DFT results

Crystal	Symmetry	experimental value	Functional	Result
rock-salt SrS	-	bulk modulus 58 GPa	r2SCAN+rVV10	compression modulus 54 GPa
orthorhombic Ti2PdAl	Cmmm	-	r²SCAN	3d-projected electron count per Ti site in the occupied bands 2.9; Ti 3d-band center vs. EF (occupied states) -1.68 eV; 4d-projected electron count per Pd site in the occupied bands 9.2; Pd 4d-band center vs. EF (occupied states) -3.73 eV; 3p-projected electron count per Al site in the occupied bands 2.5; Al 3p-band center vs. EF (occupied states) -2.90 eV